First-principles data

crystal, space group, system, theory, remark, result
rhombohedral Ti2V3Rh, "R-3m, No. 166", lattice parameters set to Hf2V3Rh values, r²SCAN, -, elastic constant C33 222.0 GPa; elastic constant C44 70.03 GPa; Poisson's ratio (Hill average) 0.296; longitudinal speed of sound in a polycrystal 5.879 km/s; transverse speed of sound in a polycrystal 3.166 km/s; elastic Debye temperature 416.6 K
tetragonal Ru4Pd4Ni, "I4/mmm, No. 139", uniaxial [001] strain of +3%, LDA (VWN), -, density of states within about 0.2 eV of the Fermi level 1.500 states/eV per atom
triclinic C10H8ClNO2S, "P-1, No. 2", -, SevenNet-0+D3(BJ) (machine-learned potential), without LO-TO splitting, highest zone-center phonon 3279 cm-1
Na3P, Pm-3m, -, r²SCAN, -, electron effective mass 0.22 m_e
Sr6ZnAl, Cmmm, -, r²SCAN, -, density of states within about 0.4 eV of the Fermi level 0.906 states/eV per atom
tetragonal ordered PbHgSe0.5Te1.5, "P-4m2, No. 115", -, HSE, doubtful: two programs disagree under PBEsol, electron effective mass 0.91 m_e
monoclinic ordered Ge1.25Si1.75C, "Pm, No. 6", at 10 gigapascals, r²SCAN, -, volume 14.5 Å³/atom
tetragonal MnPdN2, "I-42d, No. 122", -, optB86b-vdW, -, density of states within about 0.2 eV of the Fermi level 0.796 states/eV per atom